the gas-phase dissociative electron attachment e⁻ + RuMeF3 → RuMeF2⁻ + F by PBE0-D3(BJ)//ωB97X-D3(BJ) (remark: not checked against measurements; a ground state's spin is unsure) => thermodynamic threshold (T = 0 K) 1.45 eV
EI fragmentation Mo(C₂H₄)(CO) + e⁻ → [CO]⁺ + Mo(C₂H₄) + 2e⁻ (gas phase) by PBE0-D3(BJ)//ωB97X-D3(BJ) (remark: not checked against measurements; a ground state's spin is unsure) => thermodynamic threshold (T = 0 K) 15.33 eV
dissociative ionization of gaseous LaCl₃(OH₂) into LaCl₂(OH₂) + Cl⁺ + 2 e⁻ by electron impact by B2GP-PLYP-D3(BJ)//ωB97X-D3(BJ) (remark: not checked against measurements) => thermodynamic threshold (T = 0 K) 18.41 eV
the gas-phase dissociative ionization e⁻ + AsH(tBu) → AsH⁺ + tBu + 2 e⁻ by B2GP-PLYP-D3(BJ)//ωB97X-D3(BJ) (remark: not checked against measurements) => thermodynamic threshold (T = 0 K) 11.70 eV
gas-phase dissociative electron attachment e⁻ + CoCp(CO)(N2) → Co(CO)(N2) + Cp⁻ by B2GP-PLYP-D3(BJ)//ωB97X-D3(BJ) (remark: not checked against measurements; a ground state's spin is unsure; spin-contaminated) => thermodynamic threshold (T = 0 K) 1.38 eV
the gas-phase ion-pair formation e⁻ + InMeF2 → InF2⁻ + CH3⁺ + e⁻ by B2GP-PLYP-D3(BJ)//ωB97X-D3(BJ) (remark: not checked against measurements) => thermodynamic threshold (T = 0 K) 9.24 eV
electron-impact polar dissociation of AgH gas to H⁻ + Ag⁺ by B2GP-PLYP-D3(BJ)//ωB97X-D3(BJ) (remark: not checked against measurements) => thermodynamic threshold (T = 0 K) 9.20 eV
gas-phase dissociative ionization e⁻ + WCp2H → WCpH⁺ + Cp + 2 e⁻ by PBE0-D3(BJ)//ωB97X-D3(BJ) (remark: not checked against measurements) => thermodynamic threshold (T = 0 K) 11.62 eV
gas-phase DEA reaction GeI₂ + e⁻ → GeI + I⁻ by r2SCAN-D4//ωB97X-D3(BJ) (remark: not checked against measurements) => thermodynamic threshold (T = 0 K) -0.27 eV
the gas-phase ion-pair formation e⁻ + ZrCpBr2 → ZrCpBr⁺ + Br⁻ + e⁻ by r2SCAN-D4//ωB97X-D3(BJ) (remark: not checked against measurements) => thermodynamic threshold (T = 0 K) 7.57 eV
dissociative electron attachment to gas-phase OsOF₄ yielding OsOF₃⁻ + F by r2SCAN-D4//ωB97X-D3(BJ) (remark: not checked against measurements) => thermodynamic threshold (T = 0 K) 0.81 eV
gas-phase dissociative electron attachment e⁻ + SiMeCl → SiCl⁻ + CH3 by B2GP-PLYP-D3(BJ)//ωB97X-D3(BJ) (remark: not checked against measurements) => thermodynamic threshold (T = 0 K) 1.88 eV
gas-phase ion-pair formation e⁻ + RhMe(CO) → Rh(CO)⁺ + CH3⁻ + e⁻ by B2GP-PLYP-D3(BJ)//ωB97X-D3(BJ) (remark: not checked against measurements) => thermodynamic threshold (T = 0 K) 10.37 eV
dissociative ionization of gaseous CaCl₂ into CaCl + Cl⁺ + 2 e⁻ by electron impact by r2SCAN-D4//ωB97X-D3(BJ) (remark: not checked against measurements) => thermodynamic threshold (T = 0 K) 18.01 eV
gas-phase dissociative electron attachment e⁻ + Zn(NEt2)2 → Zn(NEt2) + NEt2⁻ by r2SCAN-D4//ωB97X-D3(BJ) (remark: not checked against measurements) => thermodynamic threshold (T = 0 K) 2.33 eV
dissociative attachment of a free electron to an isolated PbBr molecule to form Pb⁻ and Br by r2SCAN-D4//ωB97X-D3(BJ) (remark: not checked against measurements) => thermodynamic threshold (T = 0 K) 2.27 eV
Rh(CO)₂⁻ formation from gaseous Rh(CO)₂(NO) by electron-induced dipolar dissociation with loss of NO⁺ by r2SCAN-D4//ωB97X-D3(BJ) (remark: not checked against measurements) => thermodynamic threshold (T = 0 K) 9.69 eV
the gas-phase dissociative ionization e⁻ + PCl2 → PCl⁺ + Cl + 2 e⁻ by ωB97M-V//ωB97X-D3(BJ) (remark: not checked against measurements) => thermodynamic threshold (T = 0 K) 12.43 eV
the gas-phase ion-pair formation e⁻ + C7F8 → C7F7⁺ (SMILES F[C](F)c1c(F)c(F)c(F)c(F)c1F) + F⁻ + e⁻, parent molecule: octafluorotoluene by PBE0-D3(BJ)//ωB97X-D3(BJ) (remark: not checked against measurements) => thermodynamic threshold (T = 0 K) 9.12 eV
gas-phase dissociative electron attachment e⁻ + RuCp(CO) → Ru(CO) + Cp⁻ by r2SCAN-D4//ωB97X-D3(BJ) (remark: not checked against measurements) => thermodynamic threshold (T = 0 K) 1.81 eV
dissociative ionization of gaseous PdOCl into PdO + Cl⁺ + 2 e⁻ by electron impact by r2SCAN-D4//ωB97X-D3(BJ) (remark: not checked against measurements) => thermodynamic threshold (T = 0 K) 16.54 eV
gas-phase ion-pair formation e⁻ + SiF(NMe2)2 → Si(NMe2)2⁺ + F⁻ + e⁻ by PBE0-D3(BJ)//ωB97X-D3(BJ) (remark: not checked against measurements) => thermodynamic threshold (T = 0 K) 8.79 eV
gas-phase dissociative electron attachment e⁻ + iPrOH → CH3CHOH + CH3⁻, parent molecule: isopropanol by PBE0-D3(BJ)//ωB97X-D3(BJ) (remark: not checked against measurements) => thermodynamic threshold (T = 0 K) 3.58 eV
the gas-phase dissociative ionization e⁻ + GaH(OH2) → Ga(OH2)⁺ + H + 2 e⁻ by B2GP-PLYP-D3(BJ)//ωB97X-D3(BJ) (remark: not checked against measurements) => thermodynamic threshold (T = 0 K) 7.86 eV